Calculated properties

harmonic transition-state theory on RPBE//rev-vdW-DF2 run on reaction SiH3Cl* → SiH2Cl* + H* on Si-terminated PtSi(011) (axes b < a < c) precovered with 3.8 CH2CHCH2 per nm², simulation cell of 1.58 nm² in the surface plane finished: log10 of the reverse rate constant in s⁻¹ at 300 °C, per site at unit coverages = 3.9, log10(s_r) at 300 °C, with s_r the reactive sticking coefficient without blocking by the layer = -12.2
HSE06 run on α-Al2O3, Y_Al-Cl_O, charge 0, spin 1/2, about C1 symmetry, nucleus: Al with 6 O at 1.83 to 2.02 Å, 2.89 Å from the atom with the most spin (remark: this charge is never the stable one; the isotropic part lacks core polarization) finished: ²⁷Al principal hyperfine constant A_ii (smallest in magnitude) = 18.8 MHz, intermediate-magnitude principal component of A(²⁷Al) = 19.4 MHz, largest-magnitude principal component of A(²⁷Al) = 20.3 MHz